DFT results

[r²SCAN] FeTeO3F in P21/c, neutral O vacancy (site 1 of 3), 48-atom cell (remark: not the ground state): total magnetization of the cell = 38 Bohr magnetons, largest on-site spin moment = 4.061 Bohr magnetons
[PBEsol+SOC] monoclinic Ag2In2S3Te in C2, monoclinic, As-on-Te substitution (As_{Te}), 20% As doping (remark: doubtful: the moment doesn't fit the electron count, so bands are partly filled on this k-mesh): total magnetization of the cell = 0.753 Bohr magnetons, largest on-site spin moment = 0.175 Bohr magnetons, max. abs. orbital moment on a single atom = 0.008 Bohr magnetons
[HISS] double perovskite Sr2IrCuO6, Mn-on-Cu substitution (Mn_{Cu}), sublattice concentration 1/5 (remark: not the ground state): total magnetization of the cell = 22 Bohr magnetons, largest on-site spin moment = 3.449 Bohr magnetons
[r2SCAN+rVV10] ScVCr2O6 in R3, neutral Sc-on-Cr antisite (site 2 of 2), 40-atom cell: total magnetization of the cell = 13 Bohr magnetons, largest on-site spin moment = 2.518 Bohr magnetons
[PBEsol] Hg3SSeTe in Imm2, As substituting for S, 1 in 5 (remark: doubtful): total magnetization of the cell = 0.468 Bohr magnetons, largest on-site spin moment = 0.077 Bohr magnetons
[OFR2] rhombohedral HgZn3S3Te in R3m, rhombohedral, neutral missing Zn atom (v_{Zn}) (site 2 of 3), 32-atom supercell (remark: doubtful): total magnetization of the cell = 0.221 Bohr magnetons, largest on-site spin moment = 0.028 Bohr magnetons
[r2SCAN+rVV10] tetragonal SrHfO3 in I4/mcm, tetragonal, Rb-on-Sr substitution (Rb_{Sr}), sublattice concentration 1/8 (remark: doubtful: the moment doesn't fit the electron count, so bands are partly filled on this k-mesh): total magnetization of the cell = 0.687 Bohr magnetons, largest on-site spin moment = 0.044 Bohr magnetons
[LDA] hexagonal SnSSe in P63mc, hexagonal, Cl-on-Se substitution (Cl_{Se}), 25% Cl doping (remark: doubtful): total magnetization of the cell = 0.002 Bohr magnetons, largest on-site spin moment = 0.000 Bohr magnetons
[r2SCAN+rVV10] rhombohedral LiLuC2O6 in R-3, rhombohedral, Cd-on-Lu substitution (Cd_{Lu}), sublattice concentration 1/4: total magnetization of the cell = 1 Bohr magnetons, largest on-site spin moment = 0.059 Bohr magnetons
[HISS] AgCr4MnSe8 in I-4m2, Sb substituting for Se (next to 3 Cr and 1 Mn), 1 in 16: total magnetization of the cell = 31.98 Bohr magnetons, largest on-site spin moment = 4.515 Bohr magnetons
[r2SCAN+rVV10] anti-bixbyite Mg3N2, Mn-on-Mg substitution (Mn_{Mg}), sublattice concentration 1/24: total magnetization of the cell = 5 Bohr magnetons, largest on-site spin moment = 3.962 Bohr magnetons
[r²SCAN] zinc-blende MgSe in F-43m, Cr substituting for Mg, 3.7% Cr: total magnetization of the cell = 4 Bohr magnetons, largest on-site spin moment = 3.671 Bohr magnetons